Computed values

Calculations on Sc2Zr2GeS8 (space group C2/m, #12) with r²SCAN yield a density of 3.34 g/cm³, an energy above competing phases of 30 meV/atom and a cohesive energy of 5.30 eV/atom.

Calculations on Ta9Nb3In5C8 (space group Pmm2, #25) with GGA-PBEsol yield a density of 12.05 g/cm³, an energy above competing phases of 9 meV/atom and a states at Fermi level of 0.30 per eV per atom.

With r2SCAN+rVV10, we obtain for KBiWMoO8 (space group I-4, #82) a density of 6.50 g/cm³ and a cohesive energy of 5.52 eV/atom.

With r²SCAN, we obtain for Hf2Ag2N (space group R-3m, #166) a density of 11.79 g/cm³, an energy above competing phases of 112 meV/atom, a cohesive energy of 5.36 eV/atom and a states at Fermi level of 0.74 per eV per atom.

Calculations on Pb17PdTi6O36 (space group Cm, #8) with r2SCAN+rVV10 yield a density of 8.23 g/cm³, an energy above competing phases of 140 meV/atom and a cohesive energy of 4.87 eV/atom.

Calculations on CsBa2La18Cu32Au6 (space group R-3m, #166) with r²SCAN yield a density of 7.41 g/cm³, a cohesive energy of 4.03 eV/atom and a states at Fermi level of 0.651 per eV per atom.

With r2SCAN+rVV10, we obtain for Nb4Pt4In3Ga (space group Pmm2, #25) a density of 12.67 g/cm³, an energy above competing phases of 152 meV/atom, a cohesive energy of 5.67 eV/atom and a states at Fermi level of 0.60 per eV per atom.

Calculations on HgRh2S4 (space group Fd-3m, #227) with r²SCAN yield a density of 6.67 g/cm³, an energy above competing phases of -26 meV/atom and a cohesive energy of 3.85 eV/atom.

Calculations on Zn2InO2(BO3) (space group Pbam) with r²SCAN yield a density of 5.88 g/cm³, an energy above competing phases of 43 meV/atom and a cohesive energy of 4.82 eV/atom.

Calculations on Al2SnS4 (space group Pnna, #52) with r2SCAN+rVV10 yield a density of 3.06 g/cm³, an energy above competing phases of 34 meV/atom and a cohesive energy of 4.34 eV/atom.

With r²SCAN, we obtain for SnTa3O6 (space group P63) a density of 8.95 g/cm³, an energy above competing phases of 282 meV/atom, a cohesive energy of 6.74 eV/atom and a states at Fermi level of 0.17 per eV per atom.

Calculations on CaYO2 (space group R-3m, #166) with r²SCAN yield a density of 4.00 g/cm³, an energy above competing phases of 106 meV/atom and a cohesive energy of 6.09 eV/atom.